Computed values

Within r²SCAN, Ga4Ag4Mg3 (space group C2/m, no. 12) is found to have a G of 25.4 GPa, a tensile modulus of 68.5 GPa, a Poisson's ratio of 0.35, a calculated density of 6.65 g/cm^3, a bulk modulus B of 72.4 GPa and a universal elastic anisotropy index of 1.6.
Ta5NbSb2 (space group P-4m2) was studied in r²SCAN, where its G equals 91.7 GPa, its tensile modulus equals 238 GPa, its Poisson's ratio equals 0.30, its calculated density equals 14.1 g/cm^3, its bulk modulus B equals 196 GPa and its universal elastic anisotropy index equals 0.54.